First-principles data

skutterudite PrOs₄Sb₁₂ / r2SCAN / absorption cross section per unit volume of a small sphere in water from 400 to 700 nm: 7.2 μm²/μm³ / absorption cross section per unit volume of a small sphere in water from 700 to 1350 nm: 2.4 μm²/μm³